compound; space group; system; method; surface energy [J/m²]
orthorhombic Ba1 Cu2 Te2; Pnma; (201)-oriented surface; r2SCAN meta-GGA; 0.42
hexagonal Ce5 Si3; P6_3/mcm; (10-12)-oriented surface; r2SCAN meta-GGA; 0.98
HfGe2O6; C2/c; (100) surface; r2SCAN meta-GGA; 0.89
rhombohedral Ni3 Se8; R-3; (02-21)-oriented surface; r²SCAN+rVV10; 0.67
cubic Au1 Ge1 Li2; F-43m; (110)-oriented surface; r²SCAN+rVV10; 0.99
ScAl2Si; P4/mmm; (113) surface; r2SCAN meta-GGA; 0.98
monoclinic Co1 Ni3 Si4; P2_1/m; (001)-oriented surface, no spin; RPBE; 1.58
monoclinic Ba3 La1 O4; C2/m; (001)-oriented surface; r2SCAN meta-GGA; 0.44
monoclinic Ni5 Pt2; C2/m; (31-1)-oriented surface; r2SCAN meta-GGA; 1.88
HgZn3O4; Pm; (100) surface; r2SCAN meta-GGA; 0.79
monoclinic Ca23 Ge1 Hf4 O32; Cm; (110)-oriented surface; r2SCAN meta-GGA; 0.77
Ti6ZnSn; Pm-3; (312) surface; r2SCAN meta-GGA; 1.87
Ba3Pt4As4; Immm; (114) surface; r2SCAN meta-GGA; 0.67
tetragonal As1 Nb1; I4_1md; (001)-oriented surface; r2SCAN meta-GGA; 2.12
monoclinic Mo1 Sb2; C2/m; (10-1)-oriented surface; r2SCAN meta-GGA; 0.61
triclinic Ba17 Cr12 Ga1 S36; P1; (110)-oriented surface; r2SCAN meta-GGA; 0.57
orthorhombic YF3; -; (101)-oriented surface; r2SCAN meta-GGA; 0.65
hexagonal Bi1 C1 Zr2; P6_3/mmc; (0001)-oriented surface; r2SCAN meta-GGA; 1.06
YMn2O5; Pbam; (100) surface; r2SCAN meta-GGA; 1.22
cubic Cu1 Ga1 Pt6; Fm-3m; (331)-oriented surface; r2SCAN meta-GGA; 1.77
tetragonal Co2 Fe1; P4/mmm; (102)-oriented surface; RPBE; 2.20
Sn15CH64; P1; (001) surface; r²SCAN+rVV10; 0.08
Ag8MnGa7O16; C2/m; (100) surface; r2SCAN meta-GGA; 0.74
monoclinic Al12 La1 N24 Sc11; Pm; (010)-oriented surface; r2SCAN meta-GGA; 1.53
monoclinic Hf1 N1 Zr4; C2/c; (110)-oriented surface; r2SCAN meta-GGA; 1.91
Ti2AlSb3; P-4m2; (001) surface; r2SCAN meta-GGA; 0.78
trigonal Al7 La2; P-3m1; (20-21)-oriented surface; r2SCAN meta-GGA; 0.91
monoclinic Hf5 O2; C2/c; (510)-oriented surface; r2SCAN meta-GGA; 1.91
tetragonal Cr1 Pb4 Sn11 Te16; I4/mmm; (100)-oriented surface; r²SCAN+rVV10; 0.34
cubic Mg1 Se4 Sm2; Fd-3m; (310)-oriented surface; r²SCAN+rVV10; 0.73
orthorhombic Ru1 Si2; Cmce; (101)-oriented surface; r²SCAN+rVV10; 1.93
alpha-As4S4; -; (012)-oriented surface; r²SCAN+rVV10; 0.18